crystal, space group, theory, remark, calculated band gap [eV]
orthorhombic Co₄NiPt₃, Immm, r2SCAN, -, 0.0
monoclinic Tb(NO₃)₃, P2₁/c, HSE06, 4f levels left out, 5.3
tetragonal Ti₄RhAg, P4/mmm, r2SCAN, -, 0.0
orthorhombic Hf₃Pt₂Si₃, Cmcm, HSE06, -, 0.0
monoclinic Ca₃PtAl₃, C2/m, r2SCAN, -, 0.0
tetragonal Cs₂HgPdF₆, I4/mmm, r2SCAN, -, 1.4
TlMnSbI6, P312, HSE06, -, 2.6
monoclinic RbCuPuCl₅, C2/c, HSE06, -, 2.9
trigonal BaCa₂Bi₂, P3̄m1, GW (G0W0 from r2SCAN), -, 2.0
trigonal BaPa₂S₆, P3̄1m, HSE06, -, 2.9
orthorhombic Sr₂ZnO₃, Pnma, HSE06, -, 4.3
monoclinic Y₅BiSe₄, C2/m, HSE06, -, 0.0
K2PaU2Se6, C2/m, HSE06, -, 1.0
triclinic C₂₂H₂₀CdN₆O₁₀, P1̄, r2SCAN+rVV10, -, 2.6
FrK2Br3, P-3m1, HSE06, -, 5.2
Na2Np2O7, P21/c, HSE06, -, 3.2